Simulation summary

* B2 CoAl (Pm-3m), at 12 GPa: EAM (force field) atomic volume 10.2 Å³ per atom
* hexagonal PdCo (P-6m2): DFT (PBEsol) net magnetic moment μ 1.13 μ_B/atom; vs measured: PdCo (Fm-3m): saturation moment per atom 1.16 μB (extrapolated to 0 K and infinite field, magnetic induction)
* orthorhombic MnFePdNi5 (Amm2): AM05 density of states N(E) averaged over approximately EF ± 0.2 eV 0.745 states/eV per atom, spin polarization around the Fermi energy -43.27 %, maximum site-projected spin moment 3.293 μB
* hexagonal CdS (P-6m2): PBE+D3(BJ) formation energy -0.43 eV/atom; vs measured: CdS (P63mc): formation enthalpy -161.9 kJ/mol, or -0.839 eV/atom (single crystal, 298 K)